Relaxed structures from a DFT study of Te on As's site next to a vacancy of As in InGaAs2 (P-4m2); In and Ga in alternate (001) planes (the real alloy is mostly random)

They can include metastable forms, forms that only their symmetry keeps from distorting, and reference structures, such as a clean host or a free molecule. Many lattices were held, and may come from another functional. Learned potentials proposed many of the starting structures, and made any amorphous part.

A supercell with the defect (106 As, 54 Ga, 54 In and 1 Te atoms, charge +2), relaxed in r2SCAN:
215
Lattice="12.459 -12.459 0 12.459 12.459 0 0 0 17.7673" pbc="T T T"
In 8.293 -8.284 0.007
In 4.183 -4.155 0.027
In 12.451 -4.117 0.002
In 12.451 4.15 0
In 16.616 4.15 0
In 4.2 4.164 0.042
In 8.312 4.161 0.002
In 12.428 8.307 0.044
Te 12.479 -10.449 1.543
As 8.296 -6.216 1.608
As 12.461 -6.188 1.632
As 16.62 -6.207 1.614
As 8.287 -2.066 1.596
As 12.453 -2.054 1.61
As 16.621 -2.065 1.607
As 20.783 -2.074 1.593
As 4.122 -2.047 1.581
As 4.16 2.029 1.561
As 8.299 2.073 1.591
As 12.45 2.077 1.606
As 16.599 2.073 1.602
As 20.727 2.07 1.58
As 8.311 6.233 1.609
As 12.463 6.217 1.616
As 16.607 6.22 1.613
As 12.506 10.448 1.555
Ga 6.215 -2.062 2.939
Ga 6.241 2.054 2.944
Ga 10.405 10.399 2.914
Ga 10.362 -6.213 2.96
Ga 14.555 -6.213 2.969
Ga 10.371 -2.064 2.953
Ga 14.538 -2.067 2.957
Ga 18.698 -2.07 2.955
Ga 10.376 2.068 2.954
Ga 14.525 2.066 2.959
Ga 18.66 2.065 2.96
Ga 6.241 6.232 2.967
Ga 10.385 6.224 2.963
Ga 14.535 6.215 2.972
Ga 18.68 6.223 2.967
Ga 14.535 10.329 2.955
Ga 2.249 2.1 3.083
Ga 22.659 2.072 3.073
As 10.38 -8.283 4.331
As 6.213 -4.145 4.297
As 10.372 -4.141 4.313
As 14.538 -4.14 4.318
As 18.703 -4.145 4.31
As 2.091 -0.029 4.322
As 6.222 -0.005 4.312
As 10.375 0.002 4.315
As 14.534 -0.001 4.318
As 18.691 -0.002 4.317
As 22.84 -0.022 4.336
As 6.22 4.141 4.294
As 10.374 4.146 4.31
As 14.533 4.139 4.317
As 18.69 4.143 4.312
As 10.406 8.323 4.286
As 14.536 8.283 4.334
As 14.546 -8.27 4.355
In 12.455 -8.296 5.946
In 8.288 -4.138 5.911
In 12.453 -4.133 5.917
In 16.625 -4.132 5.917
In 0.018 0.015 5.928
In 4.16 -0.008 5.935
In 8.3 0.004 5.919
In 12.454 0.004 5.921
In 16.612 0.002 5.924
In 20.753 -0.009 5.94
In 8.296 4.146 5.911
In 12.451 4.141 5.918
In 16.612 4.141 5.921
In 4.181 4.179 5.944
In 20.75 4.159 5.939
In 8.33 8.317 5.903
In 12.454 8.29 5.925
In 16.619 8.289 5.927
As 12.456 -10.376 7.536
As 8.301 -6.215 7.528
As 12.455 -6.207 7.531
As 16.624 -6.201 7.537
As 4.161 -2.088 7.528
As 8.299 -2.07 7.53
As 12.454 -2.067 7.533
As 16.617 -2.068 7.535
As 20.772 -2.084 7.536
As 4.162 2.083 7.524
As 8.299 2.077 7.529
As 12.454 2.074 7.534
As 16.616 2.073 7.535
As 20.769 2.075 7.535
As 8.311 6.233 7.511
As 12.453 6.216 7.53
As 16.617 6.215 7.533
As 12.457 10.381 7.515
Ga 14.544 -10.362 8.86
Ga 10.377 -6.213 8.883
Ga 14.539 -6.206 8.875
Ga 18.703 -6.211 8.882
Ga 6.228 -2.078 8.884
Ga 10.376 -2.073 8.882
Ga 14.535 -2.071 8.881
Ga 18.694 -2.076 8.886
Ga 6.23 2.072 8.885
Ga 10.376 2.07 8.883
Ga 14.535 2.067 8.881
Ga 18.692 2.069 8.888
Ga 22.841 2.07 8.889
Ga 10.376 6.21 8.88
Ga 14.535 6.202 8.873
Ga 18.691 6.213 8.888
Ga 10.391 10.381 8.881
Ga 14.536 10.356 8.853
As 10.368 -8.302 10.23
As 14.54 -8.293 10.221
As 6.24 -4.157 10.231
As 10.371 -4.142 10.246
As 14.537 -4.14 10.242
As 18.706 -4.143 10.247
As 2.08 -0.004 10.177
As 6.229 -0.003 10.248
As 10.371 -0.001 10.242
As 14.536 -0.001 10.241
As 18.7 -0.003 10.243
As 22.847 -0.005 10.249
As 10.37 4.141 10.245
As 14.536 4.138 10.241
As 18.701 4.14 10.248
As 6.249 4.157 10.229
As 10.371 8.299 10.227
As 14.535 8.291 10.219
In 12.456 -8.256 11.806
In 16.623 -8.259 11.808
In 12.454 -4.123 11.84
In 16.623 -4.121 11.837
In 0.044 -0.005 11.797
In 4.116 -0.001 11.799
In 12.454 0.004 11.839
In 16.617 0.003 11.841
In 12.453 4.129 11.839
In 16.618 4.13 11.841
In 12.453 8.259 11.807
In 16.616 8.263 11.809
In 8.314 -8.314 11.864
In 8.296 -4.135 11.856
In 8.303 0.004 11.858
In 20.77 -0.001 11.856
In 8.303 4.147 11.865
In 8.318 8.316 11.863
As 12.451 -10.38 13.42
As 8.297 -6.221 13.445
As 12.457 -6.208 13.446
As 16.624 -6.203 13.44
As 4.167 -2.078 13.428
As 4.17 2.078 13.426
As 12.456 6.211 13.446
As 16.613 6.213 13.447
As 12.446 10.378 13.427
As 8.279 -2.062 13.474
As 12.449 -2.06 13.462
As 16.626 -2.06 13.464
As 20.794 -2.065 13.474
As 8.279 2.069 13.477
As 12.45 2.066 13.462
As 16.628 2.066 13.464
As 20.8 2.064 13.477
As 8.31 6.233 13.457
Ga 14.538 -9.927 14.528
Ga 14.537 9.894 14.526
Ga 10.37 -6.207 14.786
Ga 18.695 -6.217 14.805
Ga 14.547 -6.126 14.77
Ga 6.217 -2.075 14.849
Ga 10.368 -2.066 14.814
Ga 18.708 -2.067 14.815
Ga 14.537 -2.049 14.803
Ga 22.868 2.046 14.842
Ga 10.368 2.064 14.814
Ga 14.538 2.05 14.803
Ga 18.71 2.062 14.815
Ga 14.534 6.137 14.785
Ga 10.384 6.216 14.806
Ga 18.686 6.217 14.803
Ga 10.395 10.384 14.849
Ga 6.217 2.07 14.851
As 10.347 -8.297 16.128
As 14.577 -8.183 16.181
As 6.225 -4.166 16.159
As 10.378 -4.148 16.16
As 14.537 -4.107 16.171
As 18.697 -4.148 16.159
As 5.983 -0.002 16.203
As 10.301 0 16.181
As 14.541 0.001 16.18
As 18.786 -0.001 16.184
As 23.128 -0.013 16.211
As 10.38 4.146 16.159
As 14.535 4.109 16.169
As 18.689 4.146 16.158
As 6.231 4.164 16.161
As 14.531 8.183 16.21
As 10.393 8.293 16.161
In 0.666 -0.166 17.453
In 12.426 -8.135 17.672
In 3.701 -0.021 17.677
In 8.303 -4.143 17.764
In 16.625 -4.134 17.765
In 8.162 0.002 17.753
In 12.422 0.011 17.756
In 16.659 0.002 17.758
In 20.935 -0.014 17.751
In 8.313 8.301 17.764
